Simulation summary

formula  space group  system  functional  remark  result  lab value
Ta4CoP  P4/mcc  Te substituting for P, 1 in 4  PBEsol  -  substitutional energy 3.64 eV  -
V3Ir4Al8  Pm-3m  neutral Al interstitial, 30-atom cell  r2SCAN  -  largest displacement of a host atom 0.145 Å  -
tetragonal NbNi2Si2  #139  neutral point defect Nb_Si, 25-atom cell  PBEsol  -  electronic DOS in a window of about ±0.4 eV centered on the Fermi energy 0.529 states/eV per atom  -
Ti2Rh  I4/mmm  (110) surface, 10.7 Å film  LDA  -  theoretical VBM–CBM gap 0.00 eV  bulk Ti2Rh (phase not stated): band gap = 0 eV (a metal, no gap)
trigonal Hf3TiSe8  #164  point defect As_Se (site 3 of 4), 1 in 24  r2SCAN+D3(BJ)  -  theoretical energy gap between occupied and unoccupied states 0.000 eV  -
tetragonal Ca4Mg  #87  neutral point defect Mg_Ca, 25-atom cell  r2SCAN  -  average outward relaxation of the first-neighbor shell around the defect -0.100 Å; largest displacement of a host atom 0.208 Å  -
triclinic HfTaSe2Te2  #2  neutral point defect Se_Te (next to 1 Hf and 2 Ta), 24-atom cell, from the pure elements  vdW-DF-cx  doubtful: it includes the strain energy of another functional's geometry  formation energy E_f -0.73 eV  -
Zr6RhAs2  P31m  neutral Zr vacancy (13-fold site), 27-atom cell, from the pure elements  HSE06  doubtful: it includes the strain energy of another functional's geometry  formation energy E_f 3.19 eV  -
ZnInAsTe  R3m  (11-20) surface, 6.4 Å film  PBEsol  -  CBM depth below vacuum 4.37 eV  -
tetragonal MgLaPd2Ga  #119  point defect Ge_Ga, 1 in 5  SG4  -  electronic DOS in a window of about ±0.4 eV centered on the Fermi energy 0.597 states/eV per atom  -
trigonal PbVAsO6  #149  neutral point defect Li_i, 27-atom cell  optB88-vdW+SOC  -  net spin magnetic moment per cell 0.999 μ_B; maximum local spin moment 0.318 μ_B; largest magnitude of the atomic orbital moment μL 0.001 μ_B  -
V3Ag2SbS6  P31m  P substituting for S (3-fold site), 1 in 18  PBEsol+DMFT  -  largest local d moment surviving at long times in the paramagnet 0.306 μ_B; max. instantaneous d moment 1.827 μ_B  -
NbCrGaC  P63mc  (11-20) surface, 4.5 Å film  r2SCAN  -  workfunction 3.67 eV  -
coldwellite (Pd3Ag2S)  -  neutral point defect S_Pd, 24-atom cell, from the pure elements  MACE-MPA-0 (machine-learned potential)  -  formation energy E_f 1.15 eV  -
NbVB  I4/mmm  (001) surface, 13.0 Å film  rVV10+SOC  -  workfunction 4.06 eV  -
monoclinic Cs2In2As2O  #12  point defect Se_As, 1 in 8  PET-MAD-S 1.6 (machine-learned potential)  -  substitutional energy -0.72 eV  -